Simulation summary

Task: estimate the PBEsol result for SrHgSi [P6<sub>3</sub>/mmc].
Answer: E<sub>f</sub> -0.48 eV per atom

Q: What does LDA give for Sn3C [P-3m1]?
A: The E<sub>f</sub> is 0.55 eV per atom.

Q: What does r2SCAN give for TlPS<sub>3</sub> [Immm]?
A: The E<sub>f</sub> is -0.44 eV per atom.

Q: What does PET-OMAD-S (machine-learned potential) give for TiAg<sub>2</sub>Sb [P4/mmm]?
A: The E<sub>f</sub> is -0.14 eV per atom.

Task: estimate the r2SCAN result for Ta2AsP [R3m].
Answer: E<sub>f</sub> -0.51 eV per atom

Q: What does PET-OMat-S (machine-learned potential) give for W2TaAl3 [Cmmm]?
A: The E<sub>f</sub> is -0.07 eV per atom.

Task: estimate the AM05 result for PdCuGa<sub>2</sub> [P4/mmm].
Answer: E<sub>f</sub> -0.34 eV per atom

Q: What does PBEsol give for Zn3S2Se [Cmc21]?
A: The E<sub>f</sub> is -0.77 eV per atom.

Task: estimate the revTPSS result for CsLi2RhCl6 [R-3] (remark: doubtful: it includes the strain energy of another functional's geometry).
Answer: E<sub>f</sub> -1.44 eV per atom

Task: estimate the r²SCAN+SOC result for YGaAl<sub>2</sub>N<sub>4</sub> [Pmm2].
Answer: E<sub>f</sub> -1.25 eV per atom

Q: What does WC give for Rb<sub>2</sub>LaBiSe<sub>4</sub> [P2/m]?
A: The E<sub>f</sub> is -1.40 eV per atom.

Task: estimate the PBEsol result for KGaS<sub>2</sub> [C2/c].
Answer: E<sub>f</sub> -1.03 eV per atom

Task: estimate the PBEsol result for ordered In<sub>0.75</sub>Ga<sub>0.25</sub>P<sub>0.75</sub>As<sub>0.25</sub> [Amm2].
Answer: E<sub>f</sub> -0.24 eV per atom

Q: What does LDA give for KLaSnF<sub>6</sub> [P3] (remark: doubtful: it includes the strain energy of another functional's geometry)?
A: The E<sub>f</sub> is -3.42 eV per atom.

Task: estimate the LDA result for ordered Pb<sub>2</sub>HgSe<sub>2.5</sub>Te<sub>0.5</sub> [P-3m1] (remark: doubtful: it includes the strain energy of another functional's geometry).
Answer: E<sub>f</sub> -0.37 eV per atom

Task: estimate the HSE06 result for Co<sub>7</sub>Ag [Fm-3m].
Answer: E<sub>f</sub> 0.00 eV per atom

Task: estimate the LDA result for MgGeO<sub>3</sub> [R32].
Answer: E<sub>f</sub> -2.46 eV per atom
When MgGeO3 (phase not stated) is measured, the formation enthalpy is -1208.3 kJ/mol (298 K).

Task: estimate the MS1 result for ordered SnS<sub>0.5</sub>Se<sub>1.5</sub> [P-1] (remark: doubtful: it includes the strain energy of another functional's geometry).
Answer: E<sub>f</sub> -0.34 eV per atom

Task: estimate the PET-MAD-S 1.6 (machine-learned potential) result for Mg<sub>3</sub>Rh<sub>3</sub>Ge [R-3m].
Answer: E<sub>f</sub> -0.56 eV per atom

Task: estimate the rSCAN result for HfVSi<sub>2</sub>O<sub>7</sub> [C2] (remark: doubtful: it includes the strain energy of another functional's geometry).
Answer: E<sub>f</sub> -3.14 eV per atom

Task: estimate the BEEF-vdW result for FeMnPt<sub>3</sub>Ni<sub>4</sub> [Imm2] (remark: doubtful: it includes the strain energy of another functional's geometry).
Answer: E<sub>f</sub> -0.13 eV per atom

Q: What does rev-vdW-DF2 give for MoPd [Pmma]?
A: The E<sub>f</sub> is -0.04 eV per atom.

Q: What does N12 give for Pb<sub>5</sub>SnTe<sub>6</sub> [C2/m]?
A: The E<sub>f</sub> is -0.31 eV per atom.

Q: What does r2SCAN give for Ag<sub>2</sub>HgGeSe<sub>4</sub> [I-42m]?
A: The E<sub>f</sub> is -0.25 eV per atom.

Q: What does r²SCAN+rVV10 give for Ag2HgPbS2Se2 [Fmm2]?
A: The E<sub>f</sub> is -0.19 eV per atom.

Q: What does TM give for Cs<sub>2</sub>PbBr<sub>6</sub> [Fm-3m]?
A: The E<sub>f</sub> is -1.38 eV per atom.

Q: What does BLYP give for MoAu<sub>5</sub> [Cmmm] (remark: not the ground state; doubtful: it includes the strain energy of another functional's geometry)?
A: The E<sub>f</sub> is 0.30 eV per atom.

Task: estimate the HSE06 result for Sr<sub>2</sub>YNbO<sub>6</sub> [C2/m].
Answer: E<sub>f</sub> -3.26 eV per atom

Q: What does r²SCAN+rVV10 give for CrFe<sub>4</sub>Cu [F-43m]?
A: The E<sub>f</sub> is 0.45 eV per atom.

Q: What does HSE06 give for InBPSb [P2<sub>1</sub>/m]?
A: The E<sub>f</sub> is 0.24 eV per atom.

Task: estimate the PBEsol result for CaAu2Si2 [I4/mmm].
Answer: E<sub>f</sub> -0.55 eV per atom

Task: estimate the WC result for Rb₂LiSbCl₆ [Fm3̄m] (remark: doubtful: it includes the strain energy of another functional's geometry).
Answer: E<sub>f</sub> -1.57 eV per atom